Within rev-vdW-DF2, As9Se2S4 [P-1, triclinic] is found to have a heat of formation of -0.07 eV/atom.

Within LDA, a neutral Te vacancy (site 6 of 6) in Mg2Zn5STe6 [R3m] (42-atom cell, from the pure elements) (remark: doubtful: it includes the strain energy of another functional's geometry) is found to have an E_form of 3.25 eV.

Ti4Zn [I4/mmm, tetragonal] was studied in r2SCAN+rVV10+SOC, where its density of electronic states g(E) within roughly 0.4 eV on either side of the Fermi level equals 1.144 states/eV per atom.

A substitutional Y impurity at the Sn site (Y_Sn) in alpha-SnO (1 of 16 replaced) was studied in r2SCAN, where its density of electronic states g(E) within roughly 0.4 eV on either side of the Fermi level equals 0.109 states/eV per atom.